crystal & space group & case & theory & remark & result \\
\hline
cubic Al2LiSc3 & Fd-3m & nitrogen interstitial defect & r2SCAN meta-GGA & in a cell of 24 atoms & interstitial nitrogen binding energy 4.28 eV; lattice volume expansion due to a single nitrogen interstitial -3.1 Å^3 \\
La2Zr3RuSn2 & P4/mmm & interstitial N & r2SCAN meta-GGA & - & interstitial nitrogen binding energy 3.77 eV; lattice volume expansion due to a single nitrogen interstitial -1.3 Å^3; change in total cell magnetisation on addition of one nitrogen atom 5.23 μB \\
Hf6Ru2Pd5Al16 & I4/mmm & interstitial N & r2SCAN meta-GGA & - & interstitial nitrogen binding energy 4.21 eV; lattice volume expansion due to a single nitrogen interstitial -2.8 Å^3; change in total cell magnetisation on addition of one nitrogen atom 0.00 μB \\
Ni20Ga3B6 & Fm-3m & interstitial N & r2SCAN meta-GGA & - & interstitial nitrogen binding energy -1.76 eV; lattice volume expansion due to a single nitrogen interstitial 8.3 Å^3; change in total cell magnetisation on addition of one nitrogen atom 0.00 μB \\
orthorhombic Ga5Sc15Sn4 & Cmcm & nitrogen interstitial defect & r2SCAN meta-GGA & - & interstitial nitrogen binding energy 3.75 eV; lattice volume expansion due to a single nitrogen interstitial -5.3 Å^3; change in total cell magnetisation on addition of one nitrogen atom 0.22 μB \\
L12 Al3Ti & - & nitrogen interstitial defect & r2SCAN meta-GGA & - & interstitial nitrogen binding energy 0.49 eV; lattice volume expansion due to a single nitrogen interstitial 4.9 Å^3; change in total cell magnetisation on addition of one nitrogen atom 0.00 μB \\
tetragonal Nd2ScSi2 & P4/mbm & nitrogen interstitial defect & r2SCAN meta-GGA & 4f moments left out & interstitial nitrogen binding energy 3.73 eV; lattice volume expansion due to a single nitrogen interstitial 1.8 Å^3; change in total cell magnetisation on addition of one nitrogen atom -0.33 μB \\
Ni20InSn2B6 & Fm-3m & interstitial N & r2SCAN meta-GGA & - & interstitial nitrogen binding energy -1.81 eV; lattice volume expansion due to a single nitrogen interstitial 11.8 Å^3; change in total cell magnetisation on addition of one nitrogen atom 0.00 μB \\